Simulation summary

Task: estimate the HSE06+BSE result for wurtzite MgTe (+1.8% shear deformation between [1$\bar{1}$00] and [11$\bar{2}$0]).
Answer: refractive index at 589 nm with excitons 2.744

Q: What does HSE06+BSE give for Al2LuYO6 (P-3m1)?
A: The refractive index at 589 nm with excitons is 1.980.

Task: estimate the HSE06+BSE result for YHfNO2 (I212121).
Answer: refractive index at 589 nm with excitons 2.395

Task: estimate the HSE06+BSE result for Cd2Al2SiGeO8F2 (C2) (-2.4% uniaxial deformation along [010], cell otherwise fixed).
Answer: refractive index at 589 nm with excitons 1.853

Task: estimate the HSE06+BSE result for Na2SrO2 (P-3m1).
Answer: refractive index at 589 nm with excitons 1.996

Q: What does HSE06+BSE give for NaLuO$_2$ (I4$_1$/amd)?
A: The refractive index at 589 nm with excitons is 2.008.

Task: estimate the HSE06+BSE result for akimotoite (MgSiO$_3$) (-3% axial strain in the [1$\bar{1}$00] direction).
Answer: refractive index at 589 nm with excitons 1.785
In experiments on unstrained MgSiO3 (clinoenstatite, P21/c), the refractive index is 1.66 (at 589 nm).

Task: estimate the G0W0+BSE result for Ca$_2$Ga$_2$O$_5$ (Ima2) (ε$_{biax}$ = -2% in the (001) plane).
Answer: refractive index at 589 nm with excitons 1.872